Computed values

Task: estimate the SevenNet-0 (machine-learned potential) result for yttrium incorporated on the scandium sublattice in LiSc2Pt [Fm-3m] (1 in 16).
Answer: substitution energy E_sub 0.32 eV

Q: What does PBEsol give for gallium incorporated on the titanium sublattice in HfTiO4 [P21212] (1 in 4)?
A: The substitution energy E_sub is 5.95 eV.

Task: estimate the PBE result for sulfur incorporated on the nitrogen sublattice (next to 1 Al and 4 Sc) in ScAl2N3 [P-3m1] (1 in 18).
Answer: substitution energy E_sub 3.32 eV

Task: estimate the PBE result for bromine incorporated on the sulfur sublattice (8-fold site) in KCu4S3 [P4/mmm] (1 in 12) (remark: doubtful: it includes the strain energy of another functional's geometry).
Answer: substitution energy E_sub -0.09 eV

Q: What does LDA give for antimony incorporated on the selenium sublattice (site 2 of 3) in Mo2Se3Te [P3m1] (under -1.5% of biaxial strain in the (0001) plane, 1 in 27) (remark: doubtful: it includes the strain energy of another functional's geometry)?
A: The substitution energy E_sub is 1.80 eV.

Q: What does r2SCAN give for phosphorus incorporated on the sulfur sublattice (next to 3 Sn) in ZrSn3S8 [R-3m] (1 in 16)?
A: The substitution energy E_sub is 2.08 eV.

Q: What does PBEsol give for phosphorus incorporated on the germanium sublattice in Si2CGe [P-4m2] (1 in 8)?
A: The substitution energy E_sub is -0.58 eV.

Task: estimate the PBEsol result for chlorine incorporated on the selenium sublattice in Sn2CdSeTe2 [P3m1] (1 in 4).
Answer: substitution energy E_sub -0.24 eV

Task: estimate the PBEsol result for Ga substituting for In in CuAu-ordered AlInAs2 [P-4m2] (1 in 8).
Answer: substitution energy E_sub -0.22 eV

Q: What does PBE+D3(BJ) give for lead incorporated on the antimony sublattice (site 3 of 3) in BiSb3S2Te4 [Cm] (1 in 9) (remark: doubtful)?
A: The substitution energy E_sub is -0.63 eV.

Q: What does rev-vdW-DF2 give for Fe substituting for Pt (site 3 of 3) in Pt4SSe7 [Pm] (1 in 8)?
A: The substitution energy E_sub is 0.24 eV.

Q: What does WC give for Sn substituting for Ga in wurtzite GaN [P63mc] (1 in 18) (remark: doubtful: it includes the strain energy of another functional's geometry)?
A: The substitution energy E_sub is 2.45 eV.

Task: estimate the PBE result for Bi substituting for Si in SrAlSi [P-6m2] (1 in 8).
Answer: substitution energy E_sub 0.79 eV

Task: estimate the MACE-MPA-0 (machine-learned potential) result for Ge substituting for P (next to 4 Al) in InAl2P2As [P3m1] (1 in 8).
Answer: substitution energy E_sub 1.56 eV

Task: estimate the r2SCAN result for selenium incorporated on the sulfur sublattice in galena (PbS) (1 in 16).
Answer: substitution energy E_sub 0.08 eV

Task: estimate the PBEsol result for Cd substituting for Zn in Ta6NiZn [Pm-3] (1 in 4).
Answer: substitution energy E_sub 0.86 eV

Task: estimate the AM05 result for calcium incorporated on the scandium sublattice in wolframite-type ScTaO4 (1 in 4) (remark: doubtful: it includes the strain energy of another functional's geometry).
Answer: substitution energy E_sub 3.85 eV

Task: estimate the PBE result for Mo substituting for Ta in TiTaAl6 [Cmmm] (1 in 4).
Answer: substitution energy E_sub -0.02 eV

Task: estimate the PBE+D3(BJ) result for cadmium incorporated on the aluminum sublattice (site 2 of 4) in Al4Se3S [P3m1] (under +3% of biaxial strain in the (0001) plane, 1 in 16).
Answer: substitution energy E_sub 1.27 eV

Q: What does PBE give for chlorine incorporated on the sulfur sublattice in CoSbS [P213] (1 in 8) (remark: doubtful: it includes the strain energy of another functional's geometry)?
A: The substitution energy E_sub is 0.98 eV.

Task: estimate the r2SCAN+D3(BJ) result for nitrogen incorporated on the carbon sublattice (site 1 of 5) in SiC [P3m1] (1 in 20) (remark: doubtful: it includes the strain energy of another functional's geometry).
Answer: substitution energy E_sub -0.10 eV

Task: estimate the rVV10 result for antimony incorporated on the sulfur sublattice (site 2 of 4) in W3MoS8 [P-6m2] (1 in 24) (remark: doubtful).
Answer: substitution energy E_sub 2.85 eV

Q: What does PBEsol give for Cd substituting for Al in GaAlN2 [R3m] (1 in 7)?
A: The substitution energy E_sub is 5.60 eV.

Q: What does MACE-MPA-0 (machine-learned potential) give for arsenic incorporated on the silicon sublattice in Cr3Si-type Mo3Si (1 in 8)?
A: The substitution energy E_sub is 1.29 eV.

Q: What does r2SCAN give for tantalum incorporated on the tungsten sublattice in WMoS3Se [P3m1] (1 in 4) (remark: doubtful: it includes the strain energy of another functional's geometry)?
A: The substitution energy E_sub is -0.97 eV.

Q: What does PBE give for germanium incorporated on the arsenic sublattice (3-fold site) in ReFeAs [P-62m] (1 in 9)?
A: The substitution energy E_sub is -0.02 eV.

Q: What does r2SCAN give for scandium incorporated on the zirconium sublattice (site 2 of 4) in Zr4PtPd3Si4 [Pm] (1 in 8) (remark: doubtful: it includes the strain energy of another functional's geometry)?
A: The substitution energy E_sub is 0.10 eV.

Q: What does PET-OMat-S (machine-learned potential) give for gallium incorporated on the tin sublattice (next to 4 Ge) in Sn2SiGe3 [P3m1] (1 in 8)?
A: The substitution energy E_sub is -0.16 eV.

Task: estimate the PBEsol result for tungsten incorporated on the titanium sublattice in Hf2ZrTiN4 [P2/m] (1 in 4) (remark: doubtful: it includes the strain energy of another functional's geometry).
Answer: substitution energy E_sub 3.40 eV

Q: What does r2SCAN give for antimony incorporated on the silicon sublattice in cubic RhSi [P213] (1 in 16) (remark: doubtful: it includes the strain energy of another functional's geometry)?
A: The substitution energy E_sub is 1.90 eV.

Q: What does optB88-vdW give for Cs substituting for Rb in vacancy-ordered double perovskite Rb2SnBr6 [Fm-3m] (1 in 8) (remark: doubtful: it includes the strain energy of another functional's geometry)?
A: The substitution energy E_sub is -0.25 eV.

Task: estimate the revPBE result for lead incorporated on the lithium sublattice in Pd3Li [Pm-3m] (1 in 8) (remark: doubtful: it includes the strain energy of another functional's geometry).
Answer: substitution energy E_sub 0.45 eV